DFT results

## O vacancy near the GeO2-on-Ge(001) interface after H addition to the defect, 0.4 Å into the amorphous GeO2 from interface 1
HISS results
remark: one site in one model; the passivant doesn't stay bonded at the defect; the same calculation in HSE06 missed its lab check
thermodynamic transition level ε(+1/-1) relative to the Ge valence band maximum: 0.63 eV